| compound | symmetry | system | experiment | theory | result |
|---|---|---|---|---|---|
| chalcopyrite magnesium germanium arsenide | - | molybdenum substitutional on germanium, on 1 of 8 sublattice sites | - | optB86b-vdW | calculated maximum gap around the Fermi energy 0.582 eV; calculated occupied-unoccupied gap 0.000 eV |
| karrooite (magnesium dititanate) | Cmcm | vanadium substitutional on titanium, on 1 of 12 sublattice sites | undoped MgTi2O5 (Cmcm): band gap = 3.6 eV (298 K) | DFT-HSE06 | calculated maximum gap around the Fermi energy 3.434 eV; calculated occupied-unoccupied gap 3.434 eV; M_tot per cell 1 Bohr magnetons; maximum local spin moment 0.793 Bohr magnetons |
| RbLaTl₂I₆ | R3 | - | - | DD-RSH-CAM | calculated maximum gap around the Fermi energy 4.725 eV; calculated occupied-unoccupied gap 4.725 eV |
| Al₄NP₃ | R3m | arsenic substitutional on phosphorus (site 3 of 3), on 1 of 12 sublattice sites | - | DFT (LDA) | calculated maximum gap around the Fermi energy 0.241 eV; calculated occupied-unoccupied gap 0.241 eV |